| formula | space group | method | Re ε_r at 633 nm wavelength | optical dielectric constant (imaginary part, 633 nm) |
|---|---|---|---|---|
| Rh₄Mg₃Sb | R-3m, no. 166 | r²SCAN | -1.9 | 18 |
| Zr₄AlSe₈ | F-43m, no. 216 | r²SCAN | 9.2 | 2.0 |
| Rh₂Ba₃O₇ | I4/mmm, no. 139 | r²SCAN | 4.8 | 4.5 |
| PdNi₂As | Cmcm, no. 63 | r²SCAN | -3.9 | 16 |
| Al₂₀V₂Ca | Fd-3m, no. 227 | r²SCAN | -9.5 | 32 |
| Cu₄MgY₅ | P4/mmm, no. 123 | r²SCAN | -4.2 | 9.7 |
| Rh₂MgSi₂ | I4/mmm, no. 139 | r²SCAN | 4.4 | 21 |
| Al₃Pt₂Ca | C2/m, no. 12 | r²SCAN | -13 | 11 |
| TiZr₃ | P6₃/mmc, no. 194 | r²SCAN | -2.3 | 31 |
| IrRh₂Co | I-4m2, no. 119 | r²SCAN | -27 | 47 |
| Mo₄VTi₃ | Immm, no. 71 | r²SCAN | -5.0 | 27 |
| SmCoC2 | Amm2 | r²SCAN | 5.5 | 10 |